r²SCAN+D3(BJ)-ATM gives trigonal SnBaSb2O8 [P-3m1] an E_form of -1.7 eV per atom.